Simulation summary

At the PBEsol+D3(BJ) level, trigonal Ca2 Mg1 O3 (P3̄m1, trigonal) shows an elastic Debye temperature of 732.3 K.

According to PET-OMat-S (machine-learned potential), tetragonal Br1 Cl5 Cs2 Ru1 (I4mm, tetragonal) has a volume of 33 Å³/atom.

According to WC, orthorhombic Cd4 Hg1 S4 Te1 (Imm2, orthorhombic) (remark: doubtful) has a hole mass (harmonic mean over directions) of 0.160 m_e.

At the HLE17 level, AlHf2NbO8 (I-4m2) shows a mean electron mass of 1.32 m_e.

At the PET-OMat-S (machine-learned potential) level, tetragonal Ge2 Sm1 Zn2 (I4/mmm, tetragonal) (remark: doubtful: it relaxed to a cell whose proportions differ from the given one's by over 8%) shows an energy of formation of -0.4 eV/atom.

According to DFT-PBEsol, monoclinic Ge5 Sn1 (P2₁/m, monoclinic) (+1% biaxial strain in the (001) plane) has a volume of 25 Å³/atom.

According to DFT-r2SCAN, tetragonal Ba1 O4 Ru1 (I4₁/amd, tetragonal) (on the lattice of CaRuO4) has an onset of strong absorption (10 per μm) of 3.559 eV, a reflectance at 589 nm of 15.72 %, a refractive index at 589 nm of 2.281, an extinction coefficient at 589 nm of 0.246, a refractive index at 193 nm of 1.917 and an extinction coefficient at 193 nm of 1.478.

According to AM05, Cs3K2AgSb2 (R-3m) has a calculated smallest direct gap of 1.221 eV.

At the SevenNet-l3i5 (machine-learned potential) level, rhombohedral Cd1 Hg3 Te7 Zn3 (R3m, rhombohedral) shows a lowest optical phonon at the zone centre (negative if imaginary) of 15.29 cm⁻¹.

At the WC level, tetragonal As1 La1 Pd1 Rh1 Sb1 (P4/nmm, tetragonal) (-4.5% biaxial strain in the (001) plane) (remark: doubtful) shows a density of states within about 0.2 eV of the Fermi level of 0.453 states/eV per atom.

At the DFT-PBEsol level, tetragonal C1 Hg2 La1 Os2 (P4/mmm, tetragonal) (on the lattice of LaOs2Zn2C) shows a density of states within about 0.2 eV of the Fermi level of 0.482 states/eV per atom.

According to DFT-r2SCAN, monoclinic Al1 As2 In6 P5 (Cm, monoclinic) has a mean electron mass of 0.08 m_e.

At the OFR2 level, trigonal Ge4 Ir1 (P3₁21, trigonal) (remark: doubtful: it includes the strain energy of another functional's geometry) shows an energy of formation of -0.2 eV/atom.

At the rVV10 level, trigonal Ba2 Cd1 O2 S2 Zn1 (P3m1, trigonal) shows a lowest optical phonon at the zone centre (negative if imaginary) of 50.10 cm⁻¹.

At the DFT-HSE06 level, monoclinic Ge1 O8 Si2 Zr1 (Pm, monoclinic) shows a calculated smallest direct gap of 3.201 eV and a hole mass (harmonic mean over directions) of 1.625 m_e.

According to DFT-HSE06, Sn2STe (Amm2) (on the lattice of Pb2STe) has a calculated smallest direct gap of 0.901 eV.

At the SG4 level, tetragonal Al8 Hg1 (I4/mmm, tetragonal) (remark: doubtful) shows a density of states within about 0.2 eV of the Fermi level of 0.326 states/eV per atom.

At the PBEsol+SOC level, La2Pd4CuGa3 (P-4m2) shows a density of states within about 0.2 eV of the Fermi level of 0.694 states/eV per atom.

According to DFT-PBEsol, Ti3MoCo2Si2Ge (Ima2) has a volume of 13 Å³/atom.

According to SG4, rhombohedral Pb4 Se5 Sn1 (R3̄m, rhombohedral) has an energy of formation of -0.5 eV/atom.

According to optB88-vdW, monoclinic As2 O9 S2 (P2₁/c, monoclinic) (at 2 GPa) (remark: doubtful: the result may have an error that comes from the set-up or the analysis) has a mean electron mass of 1.70 m_e.

At the DFT-r2SCAN level, tetragonal C1 Fe2 Ru1 Zn1 (P4/mmm, tetragonal) (+3.6% uniaxial strain along [001], other dimensions held) shows a net moment of 0.9 μB/atom.

At the DFT-r2SCAN level, CoNi3Si4 (Pmc21) (-3% biaxial strain in the (001) plane) shows a lattice constant a of 6.294 Å, a lattice constant b of 5.490 Å, a lattice constant c of 5.284 Å, a density of 6.318 g/cm³, a mean distance to the nearest neighbour of 2.246 Å and a shortest distance from Ni to its first shell of neighbours of 2.255 Å.

According to OFR2, monoclinic Au1 Sb3 Sn2 (Cm, monoclinic) (Cm order) (remark: doubtful: it includes the strain energy of another functional's geometry) has an energy relative to the Cc order of 15.01 meV/atom.